Computed values

Crystal & Space group & System & Method & Remark & Result \\
\hline
C diffusing along the (10$\bar{1}$2)[1$\bar{2}$10] STGB of hcp Ru & - & - & DFT-r2SCAN & this method missed its lab check & activation energy for migration of interstitial C along [1$\bar{2}$10] 0.82 eV; activation energy for migration of interstitial C along [10$\bar{1}$$\bar{1}$] 2.09 eV \\
orthorhombic LuAu$_{3}$ & Pmmn, #59 & r2SCAN-optimized geometry with lattice parameters a < c < b & LAK & - & a-axis ρ₀λ figure of merit in the constant-mean-free-path approximation 14.3 ×10⁻¹⁶ Ω m²; ρλ along the b axis at constant λ 12.8 ×10⁻¹⁶ Ω m²; ρλ along the c axis at constant λ 18.1 ×10⁻¹⁶ Ω m²; ρλ (constant λ, from direction-averaged σ) 14.7 ×10⁻¹⁶ Ω m² \\
the aqueous cleavage of the In-O bond of In(OH)2(H2O)-OGa(OH)2(H2O) (a cluster model of an oxide of In, Ga, Zn or Sn, such as IGZO or ITO) by oxalic acid & - & 3 further explicit waters, etchant at 1 mol/L, a path on which the metal first binds the new group & ωB97M-V/SMD//B3LYP-D4 & this method missed its lab check; the change with temperature is unreliable; the metal has fewer neighbors than in many solids, so may react far more easily than its film; the metal may hold too few waters; ωB97M-V's barriers on metals are below measured ones; forms with a further bridge, which can be much lower, were left out & maximum Gibbs energy rise from the reactants or any minimum to a later transition state at 80 °C 73.5 kJ mol⁻¹; log10 of the Eyring rate constant per bond (s⁻¹) at 80 °C and 1 M etchant 2.0 \\
2-cation-layer free-standing (0001) slab of hexagonal wurtzite AlN (P63mc) & - & 2×2 supercell, 3 F⁻ adsorbed on the positive surface and as many H⁺ on the negative surface per 33 Å² cell & HSE06 on r2SCAN+rVV10 geometries & not checked against measurements; sensitive to the arrangement of H & vacuum level difference between the polar faces (positive minus negative) 4.57 eV \\
hexagonal Si$_{3}$N$_{4}$ & P6$_{3}$/m, #176 & β-Si$_{3}$N$_{4}$ type, pure shear stress on the (01$\bar{1}$0) plane in the [0001] direction & DFT-r2SCAN & - & relative volume change at 1.4% shear strain 0.0 %; relative volume change at 3.5% shear strain 0.0 %; relative volume change at 7% shear strain -0.2 %; relative volume change at 10.5% shear strain -0.3 %; relative volume change at 14% shear strain -0.6 %; relative volume change at 17.5% shear strain -1.0 % \\
amorphous In-Ga-Zn oxide (In:Ga:Zn = 2:3:1) & - & O atom (bonded to 3 In and 1 Zn; 3.65 Å from the defect) at an O vacancy holding two H (charge +2; as one H on metal and a hydroxyl; the missing O was bonded to 2 In, 1 Ga and 1 Zn; nearest metals Ga at 1.8 Å, In at 2.2 Å, Zn at 2.5 Å, In at 2.5 Å and In at 3.6 Å) & HSE06 on r2SCAN geometries & such values missed their lab check; a learned potential made the glass & ¹⁷O quadrupolar coupling constant C_Q -2.38 MHz \\
amorphous In-Ga-Zn oxide (In:Ga:Zn = 1:1:2) & - & O atom (bonded to 3 In and 1 Zn; 2.23 Å from the defect) at an O vacancy holding two H (charge 0; as two H on metals; the missing O was bonded to 3 In and 1 Zn; nearest metals In at 2.1 Å, Zn at 2.3 Å, In at 2.5 Å, In at 2.6 Å and Zn at 3.4 Å) & HSE06 on r2SCAN geometries & such values missed their lab check; a learned potential made the glass; includes a lasting rearrangement of the glass & ¹⁷O quadrupolar coupling constant C_Q 2.46 MHz \\
amorphous InGaZnO4 of low density (5.53 g/cm³) & - & Zn atom (bonded to 4 O; 3.71 Å from the defect) at interstitial H (charge -1; as a hydroxyl; nearest metals Zn at 2.5 Å, Zn at 2.5 Å, Zn at 2.7 Å, Zn at 3.2 Å and Zn at 3.6 Å) & DFT-r2SCAN & not checked against measurements; a learned potential made the glass; it may ionize in a larger cell; metals trap two of the electrons, and in HSE06 such forms are almost never as stable as charge +1; includes a lasting rearrangement of the glass; without the cell's charged background, about 0.2 eV higher per unit of positive charge; with the core hole its sign may differ & initial-state ΔBE(Zn 1s) vs. the Zn mean in the defect-free film -0.28 eV; initial-state chemical shift of the Zn 1s XPS binding energy from the same atom's defect-free value -0.23 eV \\
one Al atom on free-standing graphene with a six-atom hole (one ring) whose 6 rim atoms each carry one F & - & - & RPBE on r2SCAN+rVV10 geometries & not checked against measurements; a trap on the path costs more to leave & activation energy for penetration of the sheet from the site where it lands 0.56 eV \\
AlN, layered hexagonal, buckling suppressed by constraint, cation-site dopants Zn (4.17%) and Si (4.17%) & - & relaxed lattice parameters and positions (zero stress), one Al$_{44}$Zn$_{2}$Si$_{2}$N$_{48}$ SQS, no configurational averaging & HSE06 on r2SCAN+rVV10 geometries & not checked against measurements & ΔE relative to wurtzite 246.7 meV per formula unit \\
amorphous TiO2 with 4.1 OH per nm² & - & MoCl5 adsorbed on a full inhibitor layer of acetic acid (bound by AcOH + OH* → C2H3O2* + H2O; 4.1 per nm²), 1.46 nm² cell & HSE06-D3(BJ)//r2SCAN+rVV10 & not checked against measurements; one patch of a glass that a learned potential made & energy of molecular adsorption, with negative values meaning bound -1.10 eV \\
a free-standing (100) film of 6 cation layers cut from polar orthorhombic (Pca21) ZrO2 & - & polar axis c, 1×2 cell, bare, doped with 2 N for O and 1 O vacancy per 51 Å² cell, dopants in the outermost cation layer & PBEsol on r2SCAN+rVV10 geometries & not checked against measurements; the doped film is only metastable & energy of solution of nitrogen from NH$_{3}$, releasing H$_{2}$O 2.598 eV per N; ΔE$_{vac}$(doped) − ΔE$_{vac}$(undoped) with ΔE$_{vac}$ taken as dopant-side face minus far face -0.55 eV \\
Si-O bond breaking by HF(aq) in SiO$_{2}$ modeled as a Si(OSiH$_{3}$)F$_{2}$-OSiH$_{3}$ cluster & - & associative pathway, 4 additional explicit waters, etchant concentration 1 mol/L & ωB97M-V/C-PCM//B3LYP-D4 & this method missed its lab check & relative Gibbs energy of TS4 (Si-O bond breaking, 25 °C, separated reactants set to zero) 44.6 kJ mol⁻¹; ΔG of the product complex vs. separated reactants (25 °C) 42.2 kJ mol⁻¹ \\
clean TiN(100) surface & - & surface Ti atom (bonded to 5 N, and to N of the adsorbate; level with the adsorbate-free surface's top heavy atom; one of 2 alike) beside intact adsorbed Hf(NMe2)4, adsorption density 0.86 nm⁻² & r2SCAN ΔSCF on r2SCAN+rVV10 geometries & its lab check passed, but had no case like this & ΔE$_{B}$(Ti 2p3/2) relative to the substrate line 0.19 eV; Ti 2p3/2 BE shift from the substrate line (initial-state part only) 0.28 eV; final-state term of ΔE$_{B}$(Ti 2p3/2) relative to the substrate peak -0.09 eV \\
isolated slab with 6 metal-atom layers built from bulk P42/nmc HfO$_{2}$ in the (001) orientation & - & NH$_{3}$ adsorbed on both surfaces at 1 per 25 Å² each, indexed to lattice parameters 3.6, 3.6 and 5.2 Å & HSE06 on r2SCAN+rVV10 geometries & not checked against measurements; the film left that phase as it relaxed, and what it became depends on the search; sensitive to the arrangement of H & vacuum-level difference ΔE$_{vac}$ between the two sides (absolute value) 0.01 eV \\
[Al(SO$_{4}$)(OH)(H$_{2}$O)$_{4}$] in water & - & octahedral, singlet, ligand bound by 1 sulfuryl O; ligand, in any protonation state: sulfate & B3LYP-D4/C-PCM with no outer waters & - & largest harmonic wavenumber 3853 cm^-1 \\
gaseous SOF3 & - & name: trifluorooxosulfur & ωB97M-V//ωB97X-D3(BJ) & - & F 2p weight in the hole orbital created by vertical ionization 40 %; S 3s weight in the hole orbital created by vertical ionization 21 %; S 3p weight in the hole orbital created by vertical ionization 20 %; O 2p weight in the hole orbital created by vertical ionization 15 %; vacated-MO fraction outside the free atoms' occupied AO shells (vertical ionization) 4 %; rms radius of the hole orbital for vertical ionization 1.5 Å \\
low-cristobalite SiO$_{2}$(101) with 4.9 F per nm² & - & top Si atom (originally bonded to 3 O and 1 F) carrying 1 Me2amd (the surface has 1 F fewer; Me2amd = N,N'-dimethylacetamidinate), lateral cell area of 1.63 nm² & r2SCAN+rVV10 & - & Bader atomic charge of Si 3.32 e; overall QTAIM (Bader) charge of the ligands -0.74 e; outward atomic displacement of Si 0.13 Å; bond length from the Si atom to its nearest bonded surface atom 1.62 Å; remaining back-bond count of the Si atom to the surface 3 \\
amorphous In-Ga-Zn oxide (In:Ga:Zn = 4:1:1) & - & O atom (bonded to 4 In; 3.24 Å from the defect) at interstitial H (charge -1; as H on metal; nearest metals In at 1.8 Å, In at 2.0 Å, In at 2.4 Å, In at 3.2 Å and In at 3.6 Å) & HSE06 on r2SCAN geometries & such values missed their lab check; a learned potential made the glass; the structure isn't a minimum in HSE06; usually not the lowest form at this charge; includes a lasting rearrangement of the glass; the sign means little, as η is near 1 & ¹⁷O quadrupolar coupling constant C_Q 1.72 MHz \\
gaseous ZnO & - & name: zinc monoxide & r2SCAN-D4//ωB97X-D3(BJ) & not checked against measurements & E(neutral) − E(anion) at the anion's equilibrium geometry 2.28 eV \\
gaseous SbMe2(nPr) & - & - & PBE0-D3(BJ) & - & minimum Sb-C distance from the central atom to a ligand 2.157 Å; longest Sb–C distance from central atom to ligand 2.166 Å; q$_{IAO}$ of the central Sb 0.72 e; atoms-in-molecules (AIM) charge of the central Sb atom 1.06 e \\
C & Fd-3m & recoiling C atom, bonded to 4 C, 184-atom cell at 0 K, kicked about 3° off [100], 52° from pointing at a bonded neighbour, on a line that passes 0.2 Å from the C atom 3.5 Å ahead, one trajectory after a recoil of 32.6 eV & DFT-r2SCAN & not checked against measurements; run without spin, though a magnetic state lies lower & total formation energy of the relaxed residual defects 18.74 eV \\
an extra Cu atom in porous organosilicate glass (SiCOH) with two methyl groups to three Si & - & charge +1, mean over cells & DFT-r2SCAN & the glass is a bond-switching model & Bader charge of Cu at the start of migration 0.71 e; total magnetic moment in the initial state of migration 0 Bohr magnetons; distance between Cu and the closest neighboring atom in the initial configuration for migration 1.87 Å; network deformation energy of the glass in the initial configuration of the diffusion hop 0.64 eV \\
bare RuAl(110) & - & surface Ru atom (bonded to H, 6 Al and 4 Ru, and to C of the adsorbate; 0.1 Å above the adsorbate-free surface's top heavy atom) beside reacted SiMe3Cl (split into C2H6Si (on Ru), CH3 (on Ru) and Cl (on Al and Ru)), coverage 1.00 per nm² & RPBE ΔSCF on r2SCAN+rVV10 geometries & its lab check passed, but had no case like this; other products may be lower & ΔE$_{B}$(Ru 3d5/2) relative to the substrate line 0.10 eV \\
gas-phase reaction GeH3(NEt2) → GeH3 + NEt2 & - & - & PBE0-D3(BJ) & - & r(Ge-N), leaving ligand, reactant geometry 1.840 Å; total WMBO to the leaving ligand 0.88; relaxed stretching force constant of the bond being broken 317 N/m; Σq_Bader over the atoms of the leaving ligand, reactant state -0.52 e; non-ZPE-corrected dissociation energy to fragments in their unrelaxed geometries 302 kJ mol⁻¹ \\
p(2×2) asymmetric-dimer reconstruction of clean Si(100) & - & Cl atom (bonded to Si, and to Si of the surface) of intact adsorbed SiMe2Cl2, adsorption density 0.85 nm⁻² & HSE06 ΔSCF on r2SCAN+rVV10 geometries & not checked against measurements; at best metastable, as a reacted form is lower & core-level Cl 2p3/2 binding-energy shift (relative to Cl bonded to Si in gaseous SiMe2Cl2) -0.31 eV \\
the gas-phase dissociative electron attachment e⁻ + FeO2 → FeO⁻ + O & - & - & r2SCAN-D4//ωB97X-D3(BJ) & not checked against measurements; a ground state's spin is unsure & reaction threshold energy from thermochemistry at 0 K 3.22 eV \\
ReGa3 & P42/mnm & r2SCAN structure & DFT-PBEsol & - & a-axis ρ₀λ figure of merit in the constant-mean-free-path approximation 30.8 ×10⁻¹⁶ Ω m²; ρλ along the c axis at constant λ 32.5 ×10⁻¹⁶ Ω m²; ρλ (constant λ, from direction-averaged σ) 31.3 ×10⁻¹⁶ Ω m² \\
gas-phase reaction SiCl3CH2CHCH2 → CH2CHCH2 + SiCl3 & - & - & a collision-limit estimate on ωB97M(2)//PBE0-D3(BJ) with Lindemann falloff & not checked against measurements & lg(k$_{upper}$ / s⁻¹) at 300 °C, 100 Pa of N$_{2}$ -11.3 \\
gas-phase dissociation tBu-amd⁻ → (CH3)3CNCNC(CH3)3 + CH3⁻ & - & parent molecule: the neutral radical of the N,N'-di-tert-butylacetamidinato ligand & ωB97M-V//ωB97X-D3(BJ) & not checked against measurements & E$_{diss}$ at 0 K 2.56 eV \\
the gas-phase ligand exchange MoO2Cl2 + AlH(CH3)2 → MoH(O)2Cl + Al(CH3)2Cl & - & - & ωB97X-D3(BJ) & - & entropy change from separated reactants to the transition state on the singlet potential energy surface at 298 K and 1 bar -172.4 J/(mol K); ZPVE term in the enthalpy barrier for the singlet channel with respect to infinitely separated reactants 8.2 kJ mol⁻¹ \\
wurtzite BeO & P6$_{3}$mc, #186 & substitutional C on the Be site ($\mathrm{C_{Be}}$) & DD-RSH-CAM & a charge may not be stable & emission FWHM at 300 K for hole capture in charge state +1 1.21 eV \\